Crystal, Case, Method, Remark, Shortest bond from adsorbate O to surface Ir [Å], Longest O-H bond length within the adsorbate [Å], O-O bond length within the adsorbate [Å]
H₂O₂ adsorbed on the (111) surface of iridium precovered with 1.9 hfac per nm², "1.61 nm² cell, hfac: hexafluoroacetylacetonate", rev-vdW-DF2, an adsorbed state may be short-lived, 2.17, 1.01, 1.48